Formula; Space group; Case; Method; Defect formation energy [eV]
ZrTiZn4; F-43m; neutral vacancy on the Zn sublattice, 24-atom cell, chemical potentials of the pure elements; PBEsol; 1.78
CaH2CdO2Cl2; P3m1; neutral Ca-on-Cd antisite, 32-atom cell, from the pure elements; r2SCAN; -4.31